{"formula": "3C-SiC", "sg": "F-43m", "case": "Mn on the Si site (Mn_Si), defect charge +1, spin moment 2 μB, phonon-electron scattering not included", "xc": "PBEsol (partly with r²SCAN force constants) + T-matrix and Boltzmann transport", "remark": "the same calculation in r2SCAN missed its lab check on dopants that give free carriers; the defect's scattering is probably a little low; leaves out scattering by the defect's spin or reorientation; may not be converged in the phonon mesh; from a small supercell, whose images affect the defect strongly", "lattice thermal conductivity at 300 K for a defect concentration of 1 × 10¹⁷ cm⁻³ [W m⁻¹ K⁻¹]": 482, "phonon thermal conductivity at 300 K and a defect density of 1 × 10¹⁸ cm⁻³ [W m⁻¹ K⁻¹]": 474, "phononic thermal conductivity at 300 K with 1 × 10¹⁹ defects per cubic centimetre [W m⁻¹ K⁻¹]": 417, "phonon thermal conductivity at 300 K and a defect density of 1 × 10²⁰ cm⁻³ [W m⁻¹ K⁻¹]": 258, "phonon thermal conductivity at 300 K and a defect density of 1 × 10²¹ cm⁻³ [W m⁻¹ K⁻¹]": 119}